Simulation summary

G0W0@r2SCAN, with spin-orbit coupling where it matters, averaged at 300 K, over all directions predicts that PtS2 (Fd-3m) has a mean effective mass of conduction electrons from one-shot GW of 0.59 mₑ.